According to MACE-MPA-0 (machine-learned potential), monoclinic Ti2Hf2CN [Pm, monoclinic] has a volume per atom of 14.3 Å³/atom.
According to GGA-PBEsol, monoclinic MoNb2ZrN4 [P2/m, monoclinic] (at the lattice parameters of TiNb2MoN4) has an electronic density of states near the Fermi level (within about 0.2 eV) of 0.271 states/eV per atom.